{"formula": "AgKCsAs", "sg": "Ama2, orthorhombic", "xc": "DFT-PBEsol", "remark": "doubtful", "mean electronic relative permittivity": 7.223, "long-wavelength refractive index (mean over directions)": 2.688}
{"formula": "ordered In0.5Al0.5P0.5As0.5", "sg": "Pmm2, orthorhombic", "case": "on the lattice of InGaPAs", "xc": "hybrid DFT (HSE06)", "calculated smallest direct gap [eV]": 1.860}
{"formula": "GaIr2Hf", "sg": "Fmmm, orthorhombic", "xc": "DFT (LDA)", "calculated band gap [eV]": 0.00}
{"formula": "MoTa2C2Si", "sg": "I4mm, tetragonal", "xc": "PBEsol+DMFT", "largest lasting moment of a d shell in the paramagnet [μB]": 0.130, "largest instantaneous moment of a d shell [μB]": 1.720, "mass enhancement of the quasiparticles": 1.043}